First-principles data

LAK on r2SCAN geometries predicts that an O atom (bonded to 1 In and 2 Ga at 1.82 to 2.14 Å) in underdense amorphous InGaZnO₄ of density 5.24 g/cm³ (defect-free, quenched sample 1) (remark: such values missed their lab check; a learned potential made the glass) has a ¹⁷O quadrupole coupling constant (C_Q) of 4.79 MHz.